Computed values

β-gallium(III) oxide [#12], point defect Ga_i, net spin 1 μB at charge +2 and 0 μB at charge +1 by DD-r2SCAN (remark: one charge is never the lowest (negative U); from an extrapolated curve; such barriers missed their lab check, and real ones can be far lower) -> classical capture barrier from the configuration-coordinate curves (electron capture at charge +2) 0.01 eV
alpha-quartz SiO2 [P3221], Ga on Si's site next to P on Si's site, charge -1, spin 1/2, about C1 symmetry, nucleus: Si with 4 O at 1.61 to 1.62 Å, 3.03 Å from the atom with the most spin by PBEsol on HSE06 geometries (remark: this charge is never the stable one) -> net spin on the atom (in its Voronoi cell) 0.006 electrons
B-substituted wurtzite AlN (25% of all cation sites) with substitution limited to every second c-plane cation layer, stress-free, Al36B12N48 cell, lowest unconstrained path found for polarization reversal in 48 formula units by HSE06 on r2SCAN+rVV10 geometries -> calculated band gap (at the transition state) 4.28 eV
O vacancy holding two H in amorphous In-Ga-Zn oxide (In:Ga:Zn = 1:1:2), mean over sites, Fermi level at the conduction band minimum, against ½O2 and ½H2 by r²SCAN (remark: a learned potential made the glass; not checked against measurements) -> formation energy (charge +2) 2.57 eV, formation energy (charge 0) 3.72 eV